Simulation summary

CdZnSe2 (space group P3m1) was studied in PBE, where its cell parameter a equals 4.199 Å and its c lattice constant equals 6.936 Å.

Within r2SCAN, the niobium nitride NbN (space group I4<sub>1</sub>md) is found to have a cell parameter a of 2.904 Å, a c lattice constant of 10.31 Å, a D<sub>calc</sub> of 8.168 g/cm^3, a nearest-neighbor distance averaged over all atoms of 2.219 Å and a mean interatomic distance between nitrogen and its 6 nearest neighbouring atoms of 2.234 Å. In experiments on NbN (hexagonal), the density is 8.43 g/cm³.

As substituting for Si (site 3 of 6) in Ti2ZrNbSi8 (space group Cm) (1 in 32) was studied in PBEsol, where its cell parameter a equals 7.126 Å, its b-axis lattice constant equals 7.188 Å, its c lattice constant equals 7.136 Å, its avg. dopant–NN distance (6 neighbors) equals 2.556 Å and its relative change in volume per atom equals 0.533 %.

Sn at the In position (4-fold site) in indium gallium aluminum oxide In<sub>2</sub>GaAlO<sub>6</sub> (space group Cm) (1 out of 6) was studied in PBEsol, where its cell parameter a equals 12.11 Å, its b-axis lattice constant equals 3.132 Å, its c lattice constant equals 6.465 Å, its avg. dopant–NN distance (4 neighbors) equals 2.016 Å and its relative change in volume per atom equals 0.662 %.

Within r2SCAN, C substituting for Ge (site 2 of 3) in Sn2Si3Ge5 (space group C2) (10% C) is found to have a cell parameter a of 12.64 Å, a b-axis lattice constant of 5.658 Å, a c lattice constant of 8.871 Å, an avg. dopant–NN distance (4 neighbors) of 2.121 Å and a relative change in volume per atom of -6.110 %.

As at the S position in Al2 C1 S1 (space group R3m) (with 14.3% arsenic) was studied in PBEsol, where its cell parameter a equals 3.447 Å, its c lattice constant equals 18.16 Å, its avg. dopant–NN distance (4 neighbors) equals 2.390 Å and its relative change in volume per atom equals 1.268 %.

Within PBEsol, Ge1 Mo1 Si1 (space group Pnma) is found to have a cell parameter a of 6.199 Å, a b-axis lattice constant of 3.365 Å and a c lattice constant of 8.488 Å.

CdO (space group Fm-3m) was studied in r2SCAN, where its cell parameter a equals 4.724 Å, its D<sub>calc</sub> equals 8.089 g/cm^3, its nearest-neighbor distance averaged over all atoms equals 2.362 Å and its mean interatomic distance between cadmium and its 6 nearest neighbouring atoms equals 2.362 Å. Experimentally, it has a = 4.7 Å and a density of 8.15 g/cm³ (293 K, crystalline).

Within PBE, Sn at the Fe position in R-phase BiFeO<sub>3</sub> (1 out of 6) is found to have a cell parameter a of 5.690 Å, a c lattice constant of 14.14 Å, an avg. dopant–NN distance (6 neighbors) of 2.096 Å and a relative change in volume per atom of 2.946 %.

Hf2Zr3N5 (space group C2/m) was studied in r2SCAN, where its cell parameter a equals 10.74 Å, its b-axis lattice constant equals 3.217 Å and its c lattice constant equals 7.909 Å.

Within r2SCAN, the magnesium zinc oxide Mg<sub>2</sub>Zn<sub>3</sub>O<sub>5</sub> (space group Cm) is found to have a cell parameter a of 10.67 Å, a b-axis lattice constant of 3.232 Å and a c lattice constant of 7.891 Å.

Within PBEsol, Cd1 O4 Si1 Zn1 (space group I2<sub>1</sub>2<sub>1</sub>2<sub>1</sub>) is found to have a cell parameter a of 6.712 Å, a b-axis lattice constant of 7.040 Å and a c lattice constant of 7.425 Å.